DFT results

- Cu self-diffusion along the coincidence interface of Cu(111) with two sheets of graphene, matched at 12:13 surface cells, rotated by 16.1°, graphene strained by -1.5% and -1.5%: RPBE+D4 (remark: the same calculation in r2SCAN missed its lab check; an idealized interface) E_f(V_Cu) 1.16 eV
- Cu self-diffusion in bulk fcc Cu: PBEsol (remark: the same calculation in r2SCAN missed its lab check) E_f(V_Cu) 1.26 eV, self-interstitial formation energy in Cu 3.62 eV
- Cu self-diffusion along the coincidence interface of Cu(111) with Al-terminated wurtzite AlN(0001), near-coincidence 13:9 cell, rotated through 13.9°, AlN layer under -2.2% and -2.2% in-plane strain: r2SCAN (remark: this method missed its lab check; an idealized interface) E_f(V_Cu) 1.07 eV, self-interstitial formation energy in Cu 2.26 eV